Compound & Symmetry & Theory & Remark & Result \\
\hline
CdMnPdTi & Pmmm, no. 47 & DFT-PBEsol & doubtful & density of states within about 0.2 eV of the Fermi level 0.836 states/eV per atom; mean Fermi velocity 2.575 10⁵ m/s; spin polarisation near the Fermi level -52.41 %; largest spin moment on one atom 2.418 μB \\
Cd2Pb2S5Sn & I4mm, no. 107 & r²SCANh & - & calculated smallest direct gap 1.213 eV \\
BaGd2Te3 & C2/m, no. 12 & HISS & - & calculated band gap 0.00 eV \\
CuYS2 & P-4m2 & DFT-r2SCAN & - & density 3.883 g/cm³; mean distance to the nearest neighbour 2.426 Å; lattice constant a 4.205 Å; lattice constant c 5.238 Å; mean distance from the Y site to its 4 nearest neighbours 2.599 Å \\